formula	system	functional	remark	result
α-cristobalite SiO2(101) surface with 4.9 single silanols/nm²	etch step (*O)3Ge(OH) + HCl(g) → (*O)3GeCl + H2O(g) (HCl replacing OH; Ge in place of the reacting Si atom), simulation cell of 1.63 nm²	rev-vdW-DF2//r2SCAN+rVV10	r2SCAN+rVV10 missed its lab check on barriers	barrier height ΔE‡ above the adsorbed pre-reaction complex 0.49 eV; relative TS energy (separated reactants = 0) 0.12 eV; reverse activation energy relative to the adsorbed products 0.57 eV
Si(100)-2×1:H, with a single H on every dimer atom	reaction Si-H* + SiH3Cl → Si-SiH2Cl* + H2, A = 1.18 nm² per cell	HSE06-D3(BJ)//r2SCAN+rVV10	r2SCAN+rVV10 missed its lab check on barriers	barrier height measured from the adsorbed state 2.03 eV; E_TS − E(separated reactants) 1.64 eV